First-principles data

Crystal, Case, Theory, Remark, "C–O distance in the transition state, breaking bond [Å]", "ν‡ (magnitude of the imaginary frequency, fixed slab) [cm-1]", net Bader charge on the adsorbate in the activated complex [e], "ZPE correction to E_a,fwd [eV]"
dissociation of adsorbed CHC(CF3)(O)O into adsorbed CHC(CF3)O and O on Ir(100), -, rev-vdW-DF2, "the barrier may be too low, as DFT didn't follow the whole path", 2.04, 148, -1.12, -0.03
HCOOH* → HCO* + OH* on the Rh(111) surface with 1.3 (Cp) nm⁻² preadsorbed, 1.57 nm² surface supercell, rev-vdW-DF2, -, 2.01, 245, -0.63, -0.05
the reaction CHOH* → CH* + OH* on Al/Cu-terminated θ-CuAl2(101), -, rev-vdW-DF2, -, 2.07, 271, -1.54, -0.08